Calculations on Na3H2Cl (P-3m1) with r2SCAN yield an avg. Bader charge (Na) of 0.85 e, an avg. Bader charge (H) of -0.83 e and an avg. Bader charge (Cl) of -0.89 e.